{"compound": "orthorhombic HfTi₂VO₈", "space_group": "C222, No. 21", "system": "-0.8% biaxial strain in the (100) plane", "method": "LDA", "near-Fermi-level density of states (DOS, window half-width ≈ 0.4 eV) [states/eV per atom]": 0.333, "spin polarisation in the vicinity of the Fermi level [%]": 84.25, "largest local spin magnetic moment μ_spin [μ_B]": 0.854}
{"compound": "tetragonal CoPtNi₂Ag₄", "space_group": "I4mm, No. 107", "method": "PBEsol", "stiffness matrix element C13 [GPa]": 140.0, "stiffness matrix element C33 [GPa]": 199.3, "stiffness matrix element C44 [GPa]": 75.02, "largest local spin magnetic moment μ_spin [μ_B]": 1.860, "Voigt-Reuss-Hill Poisson ratio ν_VRH": 0.361, "isotropic aggregate VP [km s⁻¹]": 4.450}